Within HSE06, BaSrAlSbO6 (No. 216) is found to have a theoretical VBM–CBM gap of 3.7 eV. TiS (P-6m2) was studied in r2SCAN, where its elongation of the equilibrium morphology equals 1, its equilibrium crystal shape (ECS) flatness equals 1.01, its Wulff-shape surface energy Σγ_hkl A_hkl/ΣA_hkl equals 1.65 J m⁻², its formation energy of a 5 nm nanoparticle equals -1.459 eV atom⁻¹, its sphericity of the equilibrium crystal shape equals 0.95 and its area fraction of {0001} facets in the Wulff shape equals 2 %. NiSnO3 (Pna21) was studied in HSE06, where its total magnetic moment per atom equals 0.0 μB/atom. Within r2SCAN, Zn7MnV16O48 (C2/m) is found to have a ρ of 4.34 g/cm^3, an E_hull (compound itself excluded from the hull) of 6 meV per atom and an atomisation energy per atom of 5.47 eV atom⁻¹. PdInGa (No. 216) was studied in r2SCAN, where its total magnetic moment per atom equals 0.0 μB/atom. NiCuGeAs (No. 166) was studied in r2SCAN+rVV10, where its formation energy from the elements equals 0.0 eV atom⁻¹. LiMgZn2GaO5 (No. 4) was studied in r2SCAN, where its total magnetic moment per atom equals 0.0 μB/atom. Within r2SCAN, Mo3Sb2O12 (No. 60) is found to have a total magnetic moment per atom of 0.0 μB/atom.